Simulation summary

According to OFR2, monoclinic YHOSe [P21/m, No. 11] (ε_biax = -1.5% in the (001) plane) has a computed electronic band gap of 2.16 eV. According to PBEsol+DMFT, MnPtNi4 [Cmmm] (+1.5% uniaxial strain along [100], other dimensions held) has a computed electronic band gap of 0.00 eV. According to B1WC, rhombohedral CdAlBiS [R3m, No. 160] (using the CdAlSbS cell parameters) has a computed electronic band gap of 0.32 eV. At the HSE12 level, NaCl-type SnAs shows a computed electronic band gap of 0.00 eV.